Q: What does r2SCAN+rVV10 give for Pb₂PtS₆ (C2/m)?
A: The orientationally averaged effective hole mass (harmonic average) is 0.396 m₀, the G_VRH is 22.30 GPa, the Young's modulus E in the Hill approximation is 56.13 GPa and the isotropic Poisson ratio (VRH) is 0.259.

Task: estimate the hybrid DFT (HSE06) result for Rh2PdZn3 (P4/mmm) (+0.5% biaxial strain in the (100) plane).
Answer: calculated band gap 0.00 eV